DFT results

compound; space group; method; result; experimental value
SrCaO2; No. 166; DFT-LDA; hole conductivity effective mass (directional harmonic mean) 0.806 m₀; -
MgSiO3; No. 72; GGA-PBEsol; heat of formation -2.82 eV atom⁻¹; MgSiO3 (enstatite, Pbca): formation enthalpy -1549 kJ/mol (298 K)